[DFT (PBEsol)] B at the (10-13)[1-210] symmetric tilt grain boundary in hcp Ru, one solute atom per 0.67 nm² (remark: the same calculation in r2SCAN missed its lab check): segregation energy from an interstitial site in bulk Ru (negative if bound) (most stable site) = -2.07 eV